Simulation summary

Crystal  Symmetry  Theory  p-type dopability limit above the valence band edge [eV]  n-type dopability limit below the conduction-band minimum (CBM) [eV]
CuIn3Sb2Te2  C2  the study of doping limits (r²SCAN+rVV10, against HSE06's band edges)  0.11  0.08